La₄P₃Br [Cmmm] by DFT-r2SCAN => bulk modulus 70 GPa